Q: What does r2SCAN give for orthorhombic Mn2B [Fddd]?
A: The elastic constant (C11) is 509 GPa, the elastic constant (C12) is 106 GPa, the elastic constant (C13) is 82.8 GPa, the elastic constant (C22) is 450 GPa, the elastic constant (C23) is 104 GPa and the elastic constant (C33) is 452 GPa.

Task: estimate the r²SCAN+rVV10 result for Ca2CN2I2 [C2/m].
Answer: electrons per atom (filled shells, C 2p) 1.9, band centre from the valence band top (filled shells, C 2p) -5.06 eV, electrons per atom (filled shells, N 2p) 4.1, band centre from the valence band top (filled shells, N 2p) -3.33 eV, electrons per atom (filled shells, I 5p) 5.7 and band centre from the valence band top (filled shells, I 5p) -1.25 eV

Task: estimate the r2SCAN result for InCo2Sc8 [Imm2].
Answer: shear modulus 38.1 GPa, Young's modulus 96.4 GPa, Poisson ratio 0.27, density 4.29 g/cm³, hydrostatic bulk modulus 68.8 GPa and universal anisotropy index 0.09

Task: estimate the r2SCAN result for Cr3GaC [Pm-3m].
Answer: elastic constant (C11) 354 GPa, elastic constant (C12) 38.3 GPa and elastic constant (C44) 108 GPa

Q: What does r2SCAN give for RuCoTaMg [F-43m]?
A: The mean Bader basin volume (Mg) is 4.8 Å³, the mean Bader basin volume (Ta) is 14.8 Å³, the mean Bader basin volume (Co) is 16.0 Å³ and the mean Bader basin volume (Ru) is 21.6 Å³.

Task: estimate the r2SCAN result for ScCdCsO3 [Cmcm].
Answer: energy above hull 10 meV/atom, cohesive energy 4.74 eV/atom and density 5.69 g/cm³

Q: What does r2SCAN give for AuAgS4 [P2/c]?
A: The calculated least direct gap is 1.01 eV and the calculated band gap with spin-orbit coupling is 0.53 eV.

Q: What does r2SCAN give for GaNi2FeN [P4/mmm]?
A: The quadrupole coupling size (N) is 0.541 MHz and the highest NQR line (N) is 0.406 MHz.

Q: What does r²SCAN+U give for RaUP2O8 [C2/c]?
A: The site moments (U) is 1.73 μB.

Task: estimate the r2SCAN result for MoW4Nb3 [P4/mmm].
Answer: states at Fermi level with spin-orbit coupling 0.46 per eV per atom

Task: estimate the r2SCAN result for Rb2AsF8 [C2/m].
Answer: electrons per atom (filled shells, Rb 4p) 6.0, band centre from the valence band top (filled shells, Rb 4p) -7.18 eV, electrons per atom (filled shells, As 4s) 0.6, band centre from the valence band top (filled shells, As 4s) -9.83 eV, electrons per atom (filled shells, As 4p) 0.9 and band centre from the valence band top (filled shells, As 4p) -5.91 eV

Q: What does r²SCAN+rVV10 give for Bi4RhLa2 [P-4m2]?
A: The elastic constant (C11) is 90.6 GPa, the elastic constant (C12) is 75.0 GPa, the elastic constant (C13) is 37.4 GPa, the elastic constant (C33) is 79.4 GPa, the elastic constant (C44) is 18.7 GPa and the elastic constant (C66) is 42.9 GPa.

Task: estimate the r2SCAN result for SnCuLa3S7 [P6_3].
Answer: electron effective mass 1.20 m_e

Q: What does r2SCAN give for the 151Eu Mössbauer resonance in MnEuO3 [Pnma]?
A: The isomer shift against EuF3 (Eu) is -4.3 mm/s.

Task: estimate the r²SCAN+rVV10 result for Pa2PuS6 [C2/m].
Answer: site moments (Pa) 0.48 μB and site moments (Pu) 4.69 μB

Task: estimate the r2SCAN result for Cr8WNb3 [P3m1].
Answer: resistivity times mean free path along worst axis 27.0 ×10⁻¹⁶ Ω m²

Q: What does r²SCAN+U give for PuKCs2O5 [Immm]?
A: The mean Bader basin volume (Cs) is 34.1 Å³, the mean Bader basin volume (K) is 21.9 Å³, the mean Bader basin volume (Pu) is 12.9 Å³ and the mean Bader basin volume (O) is 16.4 Å³.

Task: estimate the r2SCAN result for Ga4Ir3 [R-3m] (remark: metallic, and in good metals electrons carry most of the heat).
Answer: bulk over shear modulus 3.25, longitudinal sound speed 4.59 km/s, transverse sound speed 2.14 km/s, mean sound speed 2.41 km/s, Debye temperature 291 K and minimum lattice thermal conductivity 0.81 W/(m K)

Task: estimate the r²SCAN+rVV10 result for ottemannite Sn2S3 [Pnma].
Answer: elastic constant (C44) 19.3 GPa, elastic constant (C55) 19.6 GPa and elastic constant (C66) 32.2 GPa

Task: estimate the r2SCAN result for NiFe [Pmmn].
Answer: width of hyperbolic range 0.00 eV and mean interband ε2 from 800 to 2500 nm 26

Task: estimate the r2SCAN result for Au2Ca5 [C2/c].
Answer: nearest neighbours (Ca–Au) 2.97 Å

Q: What does r2SCAN give for Pa3PtCs2O12 [R-3m]?
A: The formation energy is -2.6 eV/atom.

Task: estimate the r2SCAN result for Zn2Y3Ca [P4/mmm].
Answer: nearest neighbours (Y–Zn) 3.06 Å and nearest neighbours (Ca–Ca) 3.60 Å

Q: What does r2SCAN give for Zn3Pt2Sr4 [C2/m]?
A: The volume is 27 Å³/atom.

Q: What does r²SCAN+rVV10 give for Th2AsI2 [P-3m1]?
A: The states at Fermi level with spin-orbit coupling is 0.40 per eV per atom.

Q: What does r²SCAN+rVV10 give for PH4I [P4/nmm]?
A: The mean Bader basin volume (P) is 9.1 Å³, the mean Bader basin volume (H) is 8.6 Å³ and the mean Bader basin volume (I) is 46.7 Å³.

Q: What does r2SCAN give for ZrSc3Na3Se8 [R-3m]?
A: The formation energy is -1.8 eV/atom.

Q: What does r2SCAN give for Sr2PuHfN4 [P2/m]?
A: The magnetisation is 0.38 T.

Q: What does r2SCAN give for VBiO4 [C2]?
A: The energy above hull is 51 meV/atom, the cohesive energy is 5.12 eV/atom, the density is 5.80 g/cm³ and the formation energy with spin-orbit coupling is -1.984 eV/atom.
As measured, VBiO4 (pucherite, Pbcn) has a density of 6.63 g/cm³ (calculated from unit cell, X-ray).

Task: estimate the r2SCAN result for PuUCa2N4 [P2/m].
Answer: states at Fermi level with spin-orbit coupling 0.35 per eV per atom

Q: What does r²SCAN+rVV10 give for CeHBr2 [P6_3/mmc]?
A: The formation energy is -1.7 eV/atom.

Q: What does r2SCAN give for Hf2CaTeO8 [Cmmm]?
A: The gap slope with pressure is 46.0 meV/GPa, the calculated gap slope with log volume is -8.60 eV, the calculated least direct gap slope with log volume is -8.50 eV and the hydrostatic bulk modulus is 187 GPa.